Compound, Symmetry, System, Method, Remark, Result
Be7Cd2Te10Zn, P-4m2, -, r2SCAN+rVV10, -, V/N 25.3 Å^3/atom
NZr, R-3m, -, r2SCAN+rVV10, -, "hyperbolic bandwidth 0.00 eV; CIE 1976 a,b chroma 15; lightness in CIE L*a*b* colour space 71; a* value 7; b* (yellowness/blueness) 13; smallest principal value of ħω_p 3.02 eV"
B4Be3La2O14Si, P1, -, DFT-r2SCAN, -, magnetic moment per atom 0.00 μ_B/atom
AlLiS4Si, Pc, -, DFT-r2SCAN, -, absorption length at 30.4 nm (TDDFT) 398.0 nm; absorption length at 58.4 nm (TDDFT) 22.5 nm; reflectivity at 30.4 nm (TDDFT) 0.19 %; reflectivity at 58.4 nm (TDDFT) 8.1 %; optical penetration depth at 30.4 nm divided by that at 58.4 nm 17.7
Mn3Te, Cmcm, "double counting: fixed, bands: r2scan, kelvin: 600", "r2SCAN+DMFT at 600 K with a fixed double counting, paramagnetic, with an assumed rate for phonons", -, DMFT-calculated specific electrical resistance at 600 K 278 uOhm cm; S(600 K) from paramagnetic DMFT -6 μV/K
alpha-MoO3, -, temperature: 300, r2SCAN+rVV10, -, "κL along the highest-κ direction at 300 K (r2SCAN, BTE) 11.95 W/(m K); κL (avg., isotopically pure, 300 K, r2SCAN-BTE) 8.01 W/(m K); fractional four-phonon contribution to the inverse lifetime of heat-carrying phonons at 300 K from Boltzmann transport theory at the r2SCAN level 10.5 %; κ-weighted median phonon MFP (r2SCAN, BTE, 300 K) 14.1 nm; r2SCAN-BTE κl ∥ a at 300 K 9.49 W/(m K); lattice contribution to the thermal conductivity along b at 300 K (Boltzmann transport, r2SCAN meta-GGA) 2.30 W/(m K)"
Al4BeTe7, P2_1, -, "G0W0 from r2SCAN, before the exciton", -, "theoretical Eg (G0W0, no excitonic correction) 2.49 eV"
GeIr4Pd4, I4/mmm, -, DFT-r2SCAN, -, incompressibility 257 GPa
FIn4O6, P-43m, -, r2SCAN+rVV10, -, "spin polarization of the current (negative for minority spin) -98 %; RMS Fermi velocity vF,rms 2.68 10⁵ m/s; lowest Drude plasma frequency in any crystal direction 2.25 eV; resistivity–mean free path product 28.2 10⁻¹⁶ Ω m²; product of bulk resistivity and mean free path along the most favourable axis 28.2 10⁻¹⁶ Ω m²; product of bulk resistivity and mean free path along the least favourable axis 28.2 10⁻¹⁶ Ω m²"
In2Sn3Bi2, Pnnm, -, r2SCAN+rVV10, -, magnetic moment per atom 0.00 μ_B/atom
Cs2RuOs(CN)6, Fm-3m, -, r2SCAN+rVV10, -, shear modulus G 33 GPa; E-modulus 89 GPa
CdGa2P4Si, I-42m, temperature: 300, DFT-HSE06, -, "lattice thermal conductivity (LTC) along the highest-LTC direction, HSE06-BTE, 300 K 26.55 W/(m K); average lattice thermal conductivity without isotope scattering at 300 K from the Boltzmann transport equation using HSE06 26.00 W/(m K); fraction of the scattering of heat-carrying phonons arising from four-phonon (4ph) processes in an HSE06 Boltzmann transport calculation at 300 K 7.6 %; mean free path above which phonons carry half of the heat at 300 K (Boltzmann transport, HSE06) 522.9 nm; phonon thermal conductivity along a at 300 K from the BTE with HSE06 force constants 26.55 W/(m K); lattice contribution to the thermal conductivity along b at 300 K (Boltzmann transport, HSE06 hybrid functional) 26.55 W/(m K)"
Mo3Bi2, I4/mmm, -, DFT-r2SCAN, -, shear modulus G 23 GPa; E-modulus 61 GPa
AgN4NaTa2, P-3m1, -, DFT-HSE06, without LO-TO splitting, highest phonon wavenumber at q = 0 (without LO–TO splitting) 744 cm⁻¹
Be3CoSe4, I-42m, -, DFT-r2SCAN, -, theoretical energy gap 1.56 eV
Pb4Se5Sr, I4/m, temperature: 300, Boltzmann equation in r2SCAN+rVV10, -, "average κL at 300 K (BTE, r2SCAN) 1.27 W/(m K); minimum over directions of the lattice thermal conductivity κl at 300 K from r2SCAN Boltzmann transport 1.19 W/(m K); ratio of maximum to minimum directional lattice thermal conductivity at 300 K from the Boltzmann transport equation with the r2SCAN functional 1.19; mean phonon Γ/ω at 300 K (r2SCAN BTE) 7.24 %; relative coherence contribution to the lattice thermal conductivity at 300 K (BTE, r2SCAN) 21.59 %"